First-principles data

InPd2Zr, (110) slab, thickness t ≈ 7 Å by BLYP -> vacuum work function 3.85 eV
Sc3Ir2Ga4, (001) film, about 14 Å thick (on the ordered crystal's own axes) by r²SCAN -> vacuum work function 4.20 eV
CuPdTiHf (No. 99), (110)-oriented surface, 4.5-Å-thick slab by MGGAC -> vacuum work function 4.18 eV
Zn2MnN3 (No. 36), (110)-oriented surface, 9.4-Å-thick slab by GGA-PBEsol (remark: not the ground state) -> vacuum work function 4.41 eV
C40 niobium disilicide, (11-20)-oriented surface, 6.4-Å-thick slab by GGA-PBEsol -> vacuum work function 4.26 eV [measured: NbSi2 (P6222): work function 4.18 eV (298 K)]
AlZr6O (No. 148), (11-20)-oriented surface, 12.5-Å-thick slab by r²SCAN -> vacuum work function 3.60 eV
CoHfGe (No. 62), (001)-oriented surface, 14.2-Å-thick slab by HSE -> vacuum work function 3.69 eV
Co5W (No. 189), (10-10)-oriented surface, 11.3-Å-thick slab by r²SCAN (remark: doubtful) -> vacuum work function 4.55 eV
AgPdMgSr (No. 160), (11-20)-oriented surface, 9.2-Å-thick slab by r²SCAN -> vacuum work function 3.43 eV
ZnAu2Y3 (No. 123), (110)-oriented surface, 5.0-Å-thick slab by GGA-PBEsol -> vacuum work function 3.36 eV
Ni2LiSi, (110) slab, thickness t ≈ 10 Å by rMS-RPBEl -> vacuum work function 3.92 eV
ZnAuMg6 (No. 139), (100)-oriented surface, 4.6-Å-thick slab by vdW-DF-C09 -> vacuum work function 3.31 eV